Relaxed structures from a DFT study of the etch step *NH + HI(g) → I (held as an anion, near the surface but with no covalent bond to it) + *NH-H (HI splitting its H-I bond) on AlN(10-10), with one OH on each top Al and one H on each top N

They can include metastable forms, forms that only their symmetry keeps from distorting, and reference structures, such as a clean host or a free molecule. Many lattices were held, and may come from another functional. Learned potentials proposed many of the starting structures, and made any amorphous part.

A slab (48 Al, 25 H, 1 I, 48 N and 12 O atoms), relaxed in r2SCAN+rVV10 with the first 66 atoms held:
134
Lattice="10.556 0 0 -4.6852 8.7729 0 0 0 27.5" pbc="T T F"
H 3.759 1.331 6
H 6.495 2.793 6.001
H -1.322 4.256 6
H 1.415 5.717 6.001
H 4.154 7.18 6
H -3.665 8.642 6.001
O 1.744 0.235 6.521
O 4.482 1.697 6.521
O 7.219 3.159 6.521
O -0.599 4.622 6.521
O 2.139 6.083 6.521
O 4.877 7.546 6.521
H 8.129 1.276 7.295
H 0.311 2.738 7.295
H 3.049 4.2 7.295
H 5.787 5.662 7.295
H -2.032 7.125 7.295
H 0.706 8.587 7.295
Al 1.382 0.71 8.15
N 8.305 0.917 8.241
Al 4.12 2.172 8.15
N 0.487 2.38 8.241
Al 6.857 3.634 8.15
N 3.225 3.842 8.241
Al -0.961 5.096 8.15
N 5.963 5.304 8.241
Al 1.777 6.558 8.15
N -1.856 6.766 8.241
Al 4.515 8.021 8.15
N 0.882 8.228 8.241
Al 6.636 0.75 9.088
N 3.014 0.944 9.072
Al -1.182 2.212 9.088
N 5.751 2.406 9.072
Al 1.556 3.675 9.088
N 8.489 3.868 9.072
Al 4.293 5.137 9.088
N 0.671 5.33 9.072
Al -3.525 6.599 9.088
N 3.409 6.792 9.072
Al -0.787 8.061 9.088
N -4.409 8.254 9.072
Al 0 -0.001 10.861
N 6.924 0.212 10.868
Al 2.738 1.462 10.861
N -0.894 1.675 10.868
Al 5.475 2.924 10.861
N 1.844 3.137 10.868
Al -2.343 4.386 10.861
N 4.582 4.599 10.868
Al 0.395 5.848 10.861
N -3.237 6.061 10.868
Al 3.133 7.31 10.861
N -0.499 7.523 10.868
Al 5.278 0.001 11.768
N 1.645 0.212 11.762
Al 8.015 1.463 11.768
N 4.383 1.675 11.762
Al 0.197 2.925 11.768
N 7.121 3.137 11.762
Al 2.935 4.387 11.768
N -0.697 4.599 11.762
Al 5.673 5.849 11.768
N 2.041 6.061 11.762
Al -2.145 7.311 11.768
N 4.778 7.523 11.762
Al 1.763 6.58 13.55
Al 1.367 0.729 13.551
N 8.294 0.944 13.555
Al 4.108 2.196 13.55
N 0.472 2.404 13.555
Al 6.844 3.656 13.554
N 3.213 3.868 13.55
Al -0.975 5.117 13.553
N 5.955 5.331 13.561
N -1.872 6.789 13.562
Al 4.503 8.041 13.551
N 0.871 8.254 13.553
N 3.017 0.94 14.443
Al 1.566 3.657 14.449
Al 4.303 5.119 14.45
N 3.408 6.792 14.444
Al -0.774 8.042 14.444
Al 6.647 0.733 14.451
Al 9.381 2.195 14.459
N 5.754 2.405 14.451
N -2.068 3.873 14.459
N 0.671 5.331 14.45
Al 7.043 6.572 14.472
N 6.151 8.246 14.452
Al 10.537 0.022 16.227
N 6.919 0.205 16.233
Al 2.727 1.491 16.218
N 9.652 1.67 16.241
Al 5.466 2.955 16.233
N 1.846 3.139 16.225
N 4.582 4.605 16.224
Al 0.392 5.858 16.235
Al 3.125 7.327 16.224
N -0.495 7.52 16.232
Al -2.341 4.39 16.251
N -3.225 6.056 16.295
N 1.659 0.192 17.06
N 4.398 1.652 17.068
N 7.134 3.106 17.077
N -0.665 4.564 17.083
N 2.061 6.034 17.074
Al -2.132 7.328 17.118
N 4.789 7.505 17.065
Al 0.606 8.766 17.132
Al 8.018 1.431 17.171
Al 0.219 2.883 17.159
Al 2.951 4.356 17.158
Al 5.658 5.826 17.187
H 1.452 0.576 17.997
H 4.186 2.011 18.01
H 1.883 6.346 18.035
H 4.596 7.833 18.021
H 7.006 3.404 18.055
H -0.852 4.756 18.083
O 0.462 2.197 18.72
O 8.065 0.792 18.778
O 3.167 3.782 18.772
O 5.651 5.353 18.831
O 0.658 8.148 18.774
O -1.666 7.117 18.862
H -0.736 7.493 19.069
H 3.881 4.218 19.258
H 0.909 2.681 19.42
H -1.838 6.293 19.443
H 1.298 8.528 19.389
H 8.535 1.295 19.454
H 6.375 5.188 19.455
I -2.027 4.315 20.458
